Relaxed structures from a DFT study of Ga on P's site at the In core of the 30° Shockley partial in InP (F-43m)

They can include metastable forms and reference structures, such as a clean host or a free molecule. Learned potentials proposed many of the starting structures, and made any amorphous part.

The defect in the dipole's cell (GaIn288P287, charge +2), relaxed in r2SCAN:
576
Lattice="22.3452 -20.4671 0.9988 21.172 20.4671 -0.9253 0 0 16.707" pbc="T T T"
P 13.004 9.803 -0.415
P 27.512 9.776 -0.252
In 29.91 10.632 -0.341
In 15.419 10.681 -0.316
P 15.437 13.268 -0.326
P 17.893 6.397 -0.236
P 25.141 6.371 -0.188
In 20.312 7.231 -0.194
In 27.541 7.226 -0.236
P 20.283 9.787 -0.219
In 22.697 10.629 -0.206
P 22.699 13.186 -0.176
In 25.106 14.034 -0.203
In 17.881 14.065 -0.206
P 22.805 2.966 -0.101
In 25.204 3.817 -0.112
P 17.951 16.626 -0.122
P 25.132 16.589 -0.125
In 20.388 17.478 -0.081
In 15.861 0.445 0.036
In 22.937 0.414 0.032
P 13.525 -0.48 0.139
In 13.547 -3.034 0.292
In 27.96 -3.009 0.256
P 30.521 -7.235 0.391
P 32.968 -3.742 0.383
In 11.176 -6.57 0.483
In 32.936 -6.33 0.484
P 11.227 -4.055 0.492
P 8.739 -7.294 0.617
In 6.35 -3.009 0.734
In 35.407 -2.874 0.791
P 6.403 -0.446 0.868
In 4.072 0.47 0.985
P 42.97 -0.433 1.085
P 35.612 -0.342 1.249
In 40.586 0.449 1.155
P 4.417 3.003 1.241
In 6.869 3.832 1.303
P 6.926 6.389 1.419
P 9.982 -0.641 1.629
In 35.921 3.941 1.57
P 35.969 6.476 1.58
In 9.363 7.203 1.615
P 11.896 2.923 1.715
P 33.522 3.146 1.723
In 31.14 7.289 1.725
P 31.132 9.829 1.736
In 11.791 10.672 1.658
In 14.304 3.831 1.841
P 14.244 6.39 1.756
P 28.758 6.391 1.847
In 16.663 7.249 1.833
P 16.642 9.816 1.783
In 26.31 10.627 1.844
In 28.809 3.838 1.932
P 21.524 6.379 1.903
In 23.934 7.224 1.901
P 23.904 9.779 1.88
In 19.069 10.643 1.86
P 19.084 13.204 1.883
P 26.306 13.181 1.871
In 21.504 14.047 1.917
P 19.182 2.98 1.954
P 26.419 2.968 1.982
In 21.593 3.824 1.978
P 21.566 16.605 2.002
In 23.981 17.468 1.987
P 24.144 -0.446 2.136
P 31.259 -0.444 2.054
In 12.248 0.411 2.142
In 19.348 0.431 2.139
In 26.528 0.417 2.133
In 21.959 -16.608 2.248
P 16.949 -0.424 2.186
P 19.549 -17.466 2.303
P 22.014 -14.053 2.334
In 24.431 -13.207 2.34
In 21.986 -6.391 2.342
P 21.913 -3.837 2.267
In 17.098 -2.977 2.299
In 24.322 -2.997 2.28
In 33.507 0.678 2.349
In 17.209 -13.172 2.406
P 17.201 -10.625 2.43
P 24.444 -10.649 2.371
In 19.611 -9.784 2.377
In 26.865 -9.811 2.416
P 26.848 -7.251 2.385
P 19.576 -7.232 2.359
In 14.75 -6.401 2.447
P 14.706 -3.846 2.407
P 29.22 -3.846 2.364
In 31.632 -2.957 2.405
In 29.268 -6.406 2.46
In 9.964 -3.106 2.475
P 31.727 -10.686 2.558
In 12.374 -9.815 2.571
P 12.355 -7.268 2.609
P 34.159 -7.215 2.59
In 7.535 -6.443 2.714
In 36.589 -6.378 2.782
P 7.562 -3.892 2.771
P 36.654 -3.81 2.848
In 7.834 0.427 2.799
In 39.108 -2.991 2.982
P 2.987 -0.441 3.09
In 0.606 0.441 3.144
P 39.366 -0.442 3.21
In 36.982 0.403 3.332
P 8.14 2.927 3.374
P 37.111 2.977 3.588
In 10.596 3.723 3.743
P 10.586 6.308 3.724
In 34.771 7.296 3.684
In 32.371 4.001 3.84
P 32.347 6.522 3.817
In 13 7.212 3.828
P 13.004 9.788 3.761
In 29.925 10.655 3.84
P 17.882 6.386 3.934
In 27.551 7.241 3.938
P 27.524 9.793 3.925
In 15.428 10.64 3.873
P 15.454 13.206 3.874
P 15.526 2.974 3.967
P 30.036 2.973 4.001
In 17.949 3.827 4.022
P 25.15 6.381 3.99
In 20.303 7.229 3.981
P 20.281 9.788 3.951
In 22.697 10.635 3.967
P 22.712 13.195 3.996
In 17.882 14.042 3.979
In 25.123 14.051 3.971
P 25.191 16.612 4.049
P 22.813 2.974 4.077
In 25.212 3.828 4.062
P 17.951 16.602 4.068
In 20.376 17.465 4.101
P 27.736 -0.452 4.235
P 20.576 -0.432 4.221
In 15.661 0.429 4.236
In 22.966 0.424 4.22
In 30.119 0.4 4.183
P 23.146 -17.471 4.331
In 25.567 -16.61 4.337
In 18.334 -16.608 4.395
P 25.635 -14.054 4.432
In 20.808 -13.198 4.428
P 23.202 -7.24 4.436
P 18.311 -3.835 4.382
P 25.553 -3.848 4.382
In 20.71 -2.984 4.35
In 27.968 -3 4.425
P 13.223 -0.435 4.367
P 18.397 -14.052 4.475
In 28.059 -13.211 4.499
P 20.813 -10.642 4.462
P 28.09 -10.648 4.515
In 16.003 -9.786 4.53
In 23.228 -9.797 4.456
P 15.972 -7.239 4.52
In 18.373 -6.387 4.451
In 25.62 -6.405 4.462
P 32.982 -3.73 4.536
In 13.474 -2.985 4.474
P 13.601 -10.638 4.632
In 30.517 -9.803 4.626
P 30.528 -7.227 4.564
In 32.944 -6.322 4.649
In 11.113 -6.36 4.672
P 11.058 -3.77 4.687
P 8.733 -7.262 4.797
In 6.438 -3.006 4.901
In 35.452 -2.972 4.956
P 6.749 -0.446 4.991
In 4.309 0.426 5.125
In 33.597 0.66 5.165
P 42.903 -0.444 5.269
In 40.525 0.438 5.33
P 4.454 2.98 5.407
P 35.839 -0.473 5.456
In 6.891 3.814 5.46
P 6.935 6.377 5.582
In 35.964 3.917 5.685
P 35.986 6.456 5.749
In 9.366 7.2 5.782
In 11.791 10.664 5.829
P 11.842 2.884 5.923
P 33.58 3.107 5.89
P 14.229 6.359 5.937
In 31.136 7.302 5.922
P 31.129 9.839 5.925
In 14.272 3.795 6.03
P 28.758 6.392 6.023
In 16.655 7.217 6.013
P 16.647 9.779 5.968
In 19.069 10.626 6.038
In 26.305 10.624 6.019
P 19.184 2.985 6.127
In 28.811 3.838 6.063
P 21.521 6.383 6.077
In 23.931 7.226 6.074
P 23.898 9.78 6.056
P 19.093 13.187 6.062
P 26.296 13.175 6.054
In 21.51 14.042 6.09
In 23.988 17.476 6.146
P 26.423 2.97 6.157
In 21.593 3.829 6.151
P 21.575 16.601 6.172
P 16.965 -0.432 6.285
P 24.165 -0.44 6.327
P 31.492 -0.376 6.257
In 19.356 0.434 6.278
In 26.556 0.42 6.313
In 21.942 -16.607 6.421
P 19.529 -17.475 6.465
P 22.007 -14.052 6.51
In 24.423 -13.197 6.516
P 24.445 -10.64 6.546
P 19.578 -7.231 6.543
In 21.989 -6.389 6.52
P 14.706 -3.854 6.535
P 21.918 -3.834 6.451
P 29.252 -3.821 6.529
In 17.096 -2.983 6.457
In 24.326 -2.993 6.454
In 17.218 -13.174 6.575
P 17.205 -10.626 6.613
In 19.614 -9.784 6.556
In 26.867 -9.8 6.594
P 26.86 -7.238 6.56
In 14.755 -6.406 6.607
In 29.281 -6.388 6.629
In 31.668 -2.919 6.559
In 12.105 0.4 6.562
P 31.726 -10.69 6.731
In 12.373 -9.816 6.713
P 12.357 -7.272 6.703
P 34.158 -7.224 6.76
In 7.527 -6.458 6.908
In 9.926 -3.106 6.916
In 36.597 -6.426 6.967
P 7.528 -3.911 6.995
P 36.669 -3.864 7.036
In 39.109 -3.009 7.167
P 3.022 -0.43 7.177
In 7.686 0.442 7.226
In 0.634 0.439 7.255
P 39.37 -0.457 7.425
In 37.014 0.461 7.512
P 8.095 2.961 7.576
P 9.935 -0.633 7.74
P 37.129 3.004 7.753
In 34.775 7.29 7.848
In 10.563 3.739 7.939
P 10.575 6.317 7.902
P 13.003 9.782 7.934
In 32.362 3.926 7.962
P 32.365 6.463 7.987
In 12.995 7.208 8.003
In 29.908 10.633 8.028
P 15.553 2.979 8.142
P 17.888 6.398 8.12
In 27.54 7.228 8.112
P 20.278 9.788 8.135
P 27.509 9.778 8.103
In 15.434 10.613 8.052
In 22.693 10.631 8.146
P 15.47 13.175 8.053
P 30.013 3.001 8.171
In 17.962 3.845 8.198
In 25.205 3.823 8.233
P 25.139 6.376 8.167
In 20.307 7.233 8.159
P 22.696 13.187 8.179
In 17.893 14.03 8.155
In 25.103 14.035 8.151
P 17.969 16.59 8.245
P 25.13 16.59 8.231
In 30.194 0.459 8.294
P 22.805 2.97 8.252
In 20.398 17.464 8.278
P 20.536 -0.426 8.4
P 27.816 -0.441 8.396
In 15.856 0.446 8.39
In 22.94 0.418 8.393
P 23.147 -17.473 8.494
In 25.571 -16.614 8.494
In 20.695 -2.979 8.526
P 13.521 -0.48 8.494
In 18.362 -16.605 8.572
P 25.634 -14.058 8.597
In 20.812 -13.197 8.606
P 20.818 -10.642 8.639
In 23.232 -9.795 8.634
P 23.209 -7.238 8.611
In 18.36 -6.384 8.628
In 25.625 -6.398 8.634
P 18.29 -3.829 8.56
P 25.564 -3.839 8.553
In 13.545 -3.034 8.648
In 27.978 -2.996 8.582
P 18.402 -14.051 8.651
In 28.063 -13.227 8.665
P 28.087 -10.66 8.689
In 15.987 -9.787 8.705
P 15.953 -7.234 8.701
P 30.518 -7.237 8.738
P 32.96 -3.757 8.707
P 13.578 -10.628 8.808
In 30.512 -9.816 8.8
In 11.173 -6.568 8.842
In 32.937 -6.351 8.821
P 11.225 -4.054 8.849
P 8.737 -7.294 8.979
In 6.348 -3.01 9.088
In 35.422 -3.029 9.1
P 6.4 -0.447 9.223
In 4.069 0.467 9.34
P 43.002 -0.446 9.433
In 40.629 0.437 9.474
P 35.757 -0.481 9.56
P 4.413 3 9.594
In 6.865 3.827 9.655
P 6.921 6.383 9.771
In 36 3.895 9.869
P 35.984 6.434 9.92
P 9.979 -0.641 9.984
In 33.588 0.645 10.004
In 9.359 7.193 9.966
In 11.787 10.648 10.003
P 11.894 2.921 10.07
P 33.575 3.13 10.075
P 14.242 6.387 10.113
In 31.151 7.266 10.091
P 31.135 9.81 10.101
In 14.301 3.829 10.197
In 28.794 3.848 10.249
P 28.758 6.396 10.199
In 16.664 7.237 10.201
P 16.647 9.799 10.166
P 23.899 9.782 10.233
In 19.07 10.635 10.224
In 26.305 10.629 10.197
P 26.302 13.182 10.226
P 19.177 2.981 10.308
P 26.417 2.966 10.328
In 21.588 3.827 10.328
P 21.518 6.381 10.256
In 23.927 7.227 10.252
P 19.089 13.195 10.254
In 21.507 14.044 10.277
In 23.981 17.468 10.345
P 21.567 16.602 10.367
P 16.943 -0.425 10.54
P 24.183 -0.441 10.48
P 31.394 -0.441 10.463
In 12.245 0.411 10.496
In 19.341 0.432 10.491
In 26.579 0.415 10.462
P 19.542 -17.478 10.647
In 21.955 -16.612 10.598
P 21.922 -3.835 10.618
In 24.332 -2.994 10.627
P 22.009 -14.057 10.687
In 17.217 -13.184 10.749
In 24.427 -13.21 10.692
P 24.441 -10.651 10.724
In 19.611 -9.789 10.728
P 19.578 -7.236 10.711
P 26.845 -7.249 10.736
In 21.989 -6.39 10.692
P 29.211 -3.841 10.702
In 17.096 -2.978 10.653
In 31.632 -3.01 10.739
P 17.201 -10.636 10.78
In 26.861 -9.812 10.768
In 14.748 -6.404 10.802
In 29.265 -6.41 10.804
P 14.705 -3.849 10.762
In 9.962 -3.104 10.83
P 31.719 -10.698 10.909
In 12.373 -9.822 10.926
P 34.148 -7.24 10.937
P 12.354 -7.275 10.965
In 36.592 -6.454 11.126
In 7.531 -6.439 11.071
P 7.559 -3.889 11.127
P 36.659 -3.894 11.176
In 7.831 0.427 11.153
In 39.108 -3.031 11.336
P 2.986 -0.441 11.449
P 39.451 -0.481 11.543
In 0.603 0.438 11.505
In 37.107 0.37 11.657
P 8.14 2.928 11.728
P 37.111 2.946 11.951
In 34.779 7.258 12.026
In 10.596 3.724 12.098
P 10.586 6.309 12.079
P 13.002 9.792 12.118
In 32.343 3.896 12.205
P 32.368 6.432 12.169
In 13 7.214 12.183
In 15.422 10.649 12.244
In 29.922 10.654 12.191
P 15.525 2.974 12.323
P 17.883 6.383 12.301
P 25.144 6.38 12.339
In 20.303 7.227 12.339
In 27.542 7.242 12.288
P 20.283 9.785 12.313
P 27.521 9.793 12.276
In 22.697 10.634 12.325
P 15.446 13.226 12.252
In 17.881 14.047 12.342
In 25.124 14.051 12.328
P 22.808 2.971 12.423
P 29.988 2.996 12.353
In 17.949 3.824 12.381
In 25.203 3.828 12.406
P 22.713 13.194 12.356
P 17.939 16.609 12.442
P 25.192 16.612 12.406
In 30.145 0.464 12.532
In 20.369 17.466 12.46
P 27.781 -0.456 12.574
P 20.576 -0.437 12.564
In 15.658 0.428 12.591
In 22.966 0.42 12.552
P 23.139 -17.474 12.684
In 25.562 -16.616 12.69
P 18.311 -3.841 12.733
P 25.556 -3.847 12.734
In 20.71 -2.989 12.7
P 13.221 -0.435 12.722
In 18.348 -16.622 12.754
P 18.39 -14.065 12.829
P 25.627 -14.061 12.785
In 20.805 -13.206 12.783
P 20.808 -10.648 12.815
In 23.224 -9.801 12.809
P 23.199 -7.243 12.788
In 18.371 -6.395 12.802
In 25.618 -6.407 12.815
In 13.473 -2.986 12.828
In 27.973 -3.01 12.779
In 28.052 -13.224 12.852
P 28.074 -10.664 12.868
In 15.998 -9.802 12.88
P 15.969 -7.253 12.872
P 30.486 -7.263 12.917
P 32.854 -3.827 12.888
P 13.598 -10.671 12.979
In 30.5 -9.833 12.978
In 11.111 -6.361 13.025
In 32.903 -6.405 13
P 11.057 -3.771 13.04
P 8.732 -7.263 13.15
In 35.263 -2.996 13.103
In 6.437 -3.001 13.257
P 6.747 -0.443 13.347
In 4.306 0.427 13.484
P 42.894 -0.441 13.633
In 40.517 0.443 13.716
Ga 35.824 -0.503 13.824
P 4.454 2.982 13.761
In 6.893 3.816 13.814
P 6.938 6.379 13.935
In 35.959 3.882 14.069
P 35.97 6.427 14.104
In 9.369 7.205 14.137
In 11.797 10.678 14.186
P 11.845 2.888 14.277
P 33.562 3.021 14.266
P 14.23 6.366 14.294
In 31.141 7.279 14.255
P 16.645 9.795 14.334
P 31.131 9.82 14.264
In 14.274 3.799 14.386
In 28.776 3.849 14.446
P 21.524 6.378 14.432
P 28.752 6.397 14.371
In 16.653 7.228 14.374
In 23.932 7.223 14.429
P 23.9 9.776 14.41
In 19.07 10.634 14.397
In 26.306 10.622 14.373
P 19.091 13.194 14.424
P 26.298 13.174 14.408
In 21.51 14.046 14.447
P 19.187 2.979 14.482
P 26.401 2.964 14.502
In 21.596 3.824 14.504
P 21.574 16.605 14.528
In 23.987 17.478 14.501
P 16.966 -0.435 14.636
In 19.358 0.429 14.626
In 26.533 0.412 14.636
In 33.548 0.482 14.573
P 31.256 -0.461 14.69
P 24.147 -0.45 14.659
P 19.529 -17.469 14.833
In 21.944 -16.608 14.779
P 21.914 -3.841 14.803
In 17.096 -2.987 14.808
In 24.324 -3.001 14.809
P 22.004 -14.054 14.866
In 17.207 -13.191 14.932
In 24.42 -13.202 14.871
P 24.437 -10.646 14.901
In 19.606 -9.793 14.909
In 26.859 -9.813 14.95
P 26.84 -7.254 14.917
P 19.572 -7.239 14.895
In 21.983 -6.396 14.874
P 14.706 -3.858 14.887
P 29.208 -3.856 14.899
In 12.107 0.404 14.917
P 17.195 -10.641 14.965
In 14.754 -6.412 14.958
In 29.26 -6.419 14.995
In 31.625 -3.003 14.97
P 31.73 -10.683 15.085
In 12.373 -9.827 15.057
P 12.357 -7.282 15.05
P 34.151 -7.201 15.12
In 7.527 -6.455 15.258
In 36.56 -6.294 15.287
P 7.529 -3.909 15.347
P 36.582 -3.648 15.33
In 9.928 -3.104 15.268
In 39.077 -2.951 15.518
P 3.014 -0.427 15.535
In 0.624 0.442 15.619
In 7.69 0.446 15.58
P 39.307 -0.404 15.799
P 8.098 2.965 15.93
In 36.953 0.606 15.957
P 9.938 -0.632 16.093
P 37.136 3.113 16.175
In 34.764 7.29 16.207
In 10.567 3.747 16.294
P 10.579 6.327 16.257
P 32.353 6.461 16.328
In 32.34 3.923 16.354
In 12.999 7.224 16.358
P 15.556 2.979 16.495
P 29.983 2.997 16.525
In 17.966 3.843 16.551
P 20.534 -0.431 16.749
In 30.032 0.456 16.729
In 25.574 -16.613 16.848
P 27.69 -0.465 16.751
P 23.149 -17.471 16.851
In 18.381 -16.57 16.943
P 25.547 -3.852 16.914
P 18.288 -3.831 16.912
In 20.693 -2.983 16.879
P 25.636 -14.057 16.951
P 18.407 -14.025 17.012
In 20.818 -13.185 16.964
In 28.066 -13.226 17.019
P 28.09 -10.66 17.043
P 20.817 -10.634 16.994
In 23.231 -9.796 16.99
P 23.201 -7.242 16.967
In 18.358 -6.387 16.981
In 25.616 -6.407 16.995
In 15.984 -9.79 17.059
P 15.95 -7.236 17.053
P 13.572 -10.627 17.156
In 30.515 -9.812 17.156
